CrAs2O7 [P2_1, no. 4] by r2SCAN+U => atomic volume 13.5 A^3/atom
W3Re3Os2Al8 [P4mm, no. 99] by r2SCAN => atomic volume 14.4 A^3/atom
Mn2CrO6 [Cm, no. 8] by r2SCAN+U => max. atomic moment 2.61 μ_B, Js 0.00 T, energy of the lowest non-ferromagnetic order relative to the ferromagnetic state -12 meV per magnetic atom
NaZn2InTe4 [R-3m, no. 166] by r2SCAN => calculated minimum direct band gap 1.20 eV